{"formula": "isolated Re atom on unsupported graphene with a divacancy whose rim has 4 C sites occupied by N", "xc": "HSE06+rVV10 on r2SCAN+rVV10 geometries", "remark": "the same calculation in r2SCAN+rVV10 missed its lab check", "relative energy of the deepest site (zero: adatom on pristine sheet) [eV]": -6.97, "energy relative to an adatom on the pristine sheet at the transition state for passing through [eV]": -6.98}